We ran LAK on W7Mo (P-4m2) and found that its calculated bandgap is 0.0 eV.
When a (100)-oriented GeSi2 surface (I-4m2) (7.9 Å film with H-terminated surfaces) is calculated with rev-vdW-DF2, the ionisation energy is 4.8 eV.